First-principles data

NaBiSe2 (I41/amd)
functional: derived from perturbation theory for the dielectric response (r2SCAN)
largest principal refractive index: 5.01
mean Born charge of Bi: 7.95 e

RhCa2H5 (P4/mmm)
functional: DFT-r2SCAN
computed band gap: 0.00 eV

AlSr2HO3 (I4mm)
functional: an optimally tuned hybrid with spin-orbit coupling
computed band gap: 6.28 eV

KLiAu2I4 (I222)
functional: r2SCAN+rVV10
formation energy: -0.76 eV per atom

brizziite (NaSbO3)
functional: DFT-r2SCAN
density: 4.94 g/cm³
energy above competing phases: -86 meV/atom
cohesive energy: 4.22 eV/atom
measured: density = 4.95 g/cm³ (brizziite, calculated from X-ray cell)

Y2Th5O13 (R3m)
functional: DFT-r2SCAN
volume: 14.9 Å³ per atom

InBi2Se4I (R3m)
functional: r2SCAN+rVV10
computed least direct gap: 1.24 eV

ErSc3O6 (Ibca)
functional: DFT-r2SCAN
formation energy: -3.87 eV per atom

Tl2Ca7N2Te (Cmmm)
functional: r2SCAN+rVV10
highest plasma frequency of any direction: 1.22 eV
difference between the highest and the lowest plasma frequency: 0.19 eV

Al2Pt2Ba (I4/mmm)
functional: DFT-r2SCAN
volume: 21.7 Å³ per atom

Sr2H2IBr (P4mm)
functional: DFT-r2SCAN
electronic permittivity by r2SCAN: 3.86

Au3Th (P6_3/mmc)
functional: DFT-r2SCAN
phonon-limited resistivity at 300 K along the best direction: 32.78 μΩ cm

In6Hg2Ba (P4/mmm)
functional: r2SCAN+rVV10, from the optical spectrum
plasma energy of the free electrons: 5.23 eV

Pb2NaSbTe4 (C2/m)
functional: r2SCAN+rVV10
formation energy: -0.51 eV per atom

AgYbAs (P-62m)
functional: PBEsol, quasi-harmonic to first order
mean linear thermal expansion at 300 K by PBEsol: 17.3 10⁻⁶/K
mean linear thermal expansion from 300 to 1000 K by PBEsol: 17.8 10⁻⁶/K
mean Grüneisen parameter at 300 K by PBEsol: 1.95

Cs3PtGe4 (P42/mcm)
functional: r2SCAN+rVV10
spin polarisation of the current, negative for the minority spin: 0.0 %
root-mean-square Fermi velocity: 4.80 10⁵ m/s
lowest plasma frequency of any direction: 0.43 eV
resistivity times mean free path: 48.7 10⁻¹⁶ Ω m²
resistivity times mean free path, along the best axis: 16.9 10⁻¹⁶ Ω m²
resistivity times mean free path, along the worst axis: 835.8 10⁻¹⁶ Ω m²

Hg3Ta2SO4F10 (Fdd2)
functional: derived from perturbation theory for the dielectric response (r2SCAN)
largest principal refractive index: 1.89
largest principal Born charge of Ta: 6.34 e

BaBr2F (C2/c)
functional: r2SCAN+rVV10
volume: 27.8 Å³ per atom

ThNi2Si2 (I4/mmm)
functional: DFT-r2SCAN
net magnetic moment: 0.00 μB per atom

TiSiO4 (I-4)
functional: DFT-r2SCAN
net magnetic moment: 0.00 μB per atom

TlNi3CsSe2 (R-3m)
functional: DFT-r2SCAN
density: 6.12 g/cm³
energy above competing phases: 107 meV/atom
cohesive energy: 3.54 eV/atom
states at Fermi level: 0.09 per eV per atom

SnNa2F6 (Fddd)
functional: r2SCAN+rVV10
density: 3.36 g/cm³
energy above competing phases: 43 meV/atom
cohesive energy: 4.16 eV/atom
measured: SnNa2F6 (tetragonal): density = 3.64 g/cm³

Ti2O3(OH)2·2H2O (Cm)
functional: DFT-HSE06
computed least direct gap: 4.65 eV

NaGeNS (Pmn2_1)
functional: r2SCAN+rVV10 with independent particles and HSE06's gap, at long wavelengths
long-wave birefringence by independent particles: 0.184
long-wave refractive index by independent particles: 2.14

ThSmB4C4 (P4/m)
functional: PBEsol, fully quasi-harmonic
mean linear thermal expansion at 300 K in the full quasi-harmonic approximation by PBEsol: 5.2 10⁻⁶/K

ScNa3Ge2O7 (Pnma)
functional: DFT-r2SCAN
net magnetic moment: 0.00 μB per atom

YSbSiO6 (P312)
functional: DFT-HSE06
computed band gap: 6.03 eV

Al8Au (Cmmm)
functional: DFT-r2SCAN
formation energy: -0.09 eV per atom

double perovskite MoZnBa2O6, gap: HSE06, wavelength: 589, thickness: 500
functional: r2SCAN with independent particles and HSE06's gap, where absorption reaches 1 per μm
remark: by direct transitions alone, 0.24 eV above the indirect gap
photon energy at which absorption reaches 1 per μm: 3.87 eV

MnFeCoSi (F-43m)
functional: DFT-r2SCAN
bulk modulus: 238 GPa

antiperovskite SnFe3N
functional: DFT-PBE
net magnetic moment: 1.03 μB per atom

Sn2SeI2 (R-3m)
functional: r2SCAN+rVV10
remark: without LO-TO splitting
highest zone-center phonon frequency: 150 cm⁻¹